Within r2SCAN, tin at the gallium position (site 2 of 2) in BGa3P4 (P-4m2) (1-in-12 replacement) is found to have a length of lattice vector a of 3.712 Å, a c-axis length of 10.58 Å, an average nearest-neighbor distance at the 4-coordinate dopant site of 2.470 Å and a change in cell volume per atom of 1.625 %.
Within r2SCAN, indium at the thallium position in AgCl6PdTl2 (I4/m) (1-in-6 replacement) is found to have a substitutional energy of 0.6 eV.
Sc2Pd2Sn (P4/mbm) was studied in PET-OMAD-S (machine-learned potential) (remark: without LO-TO splitting), where its highest optical phonon frequency at Γ equals 242 cm-1.
A neutral nickel interstitial in H6K2NiPd (P-3m1) (30-atom supercell, referenced to the pure elements) was studied in PBEsol, where its formation energy E_f equals 1.3 eV.
Within BEEF-vdW, the NiSiZr (100) surface (I4/mmm) (11.1-Å-thick slab) is found to have a density of states within about 0.2 eV of the Fermi energy of 0.791 states/eV per atom.
Within PBEsol, ordered CaPb2TeSe1.5S0.5 (Pmmm) is found to have an E_f of -0.9 eV per atom.
Within r2SCAN, Sc3Ag3Te4Se2 (C2/m) is found to have an average distance from Te to its 6 nearest neighbors of 2.976 Å and an average distance from Se to its 6 nearest neighbors of 2.839 Å.
Within PBEsol, nickel at the gold position (next to 5 Au, 4 Sc and 1 V) in Au4ScV (P4/mmm) (1-in-16 replacement) is found to have a density of states within about 0.4 eV of the Fermi energy of 0.537 states/eV per atom, a spin polarization ratio near the Fermi energy of 33.54 %, a net μ_spin per cell of 5.586 Bohr magnetons and a largest atomic spin magnetic moment of 1.666 Bohr magnetons.
The (100) surface of AgCl (P42/mnm) (14.1 Å film) was studied in HSE12, where its valence band maximum below the vacuum level equals 7.1 eV. In the lab, AgCl (Fm-3m) shows an ionisation energy of 7.55 eV (UPS).
Within r2SCAN, Cr4Fe (I4/m) is found to have a net magnetization of 0.5 μB per atom.
the NiScTi (001) surface (Pnma) (14.7-Å-thick slab) was studied in vdW-DF2, where its density of states within about 0.2 eV of the Fermi energy equals 1.139 states/eV per atom.
the AgBaBiS3 (100) surface (P2_1/m) (8.2-Å-thick slab) was studied in rev-vdW-DF2, where its valence band maximum below the vacuum level equals 5.0 eV.
Within r2SCAN, the NiSiTh (110) surface (I4_1md) (4.3-Å-thick slab) is found to have a mean nearest-neighbour distance of 2.394 Å, a film thickness measured between the outermost atomic centers of 2.825 Å and a min. internuclear distance of 2.228 Å.
A neutral tantalum-on-tungsten antisite in Ta3W2 (I4/mmm) (supercell of 25 atoms) was studied in r2SCAN, where its density of states within about 0.4 eV of the Fermi energy equals 0.917 states/eV per atom.
Within r2SCAN, a neutral Ge vacancy (site 5 of 10) in Ge10Si5C (P1) (32-atom cell) is found to have a density of states within about 0.4 eV of the Fermi energy of 0.149 states/eV per atom.
NbNiZr7 (Fmm2) was studied in PBEsol (remark: doubtful: the cell and its end members may not have kept one structure), where its ΔE_mix vs. I4/mmm Zr8Ni and I4/mmm Nb8Ni equals 42.24 meV/atom.